DFT results

- V_C near the interface of SiO2 on the 4H polytype of SiC, (1-100) face, 2.1 Å into the 4H-SiC from interface 2, at a site bonded to 4 Si: TASK (remark: one site in one model; the same calculation in HSE06 missed its lab check) transition level above valence band of 4H-SiC (0/-1) 2.47 eV, transition level above valence band of 4H-SiC (-1/-2) 2.60 eV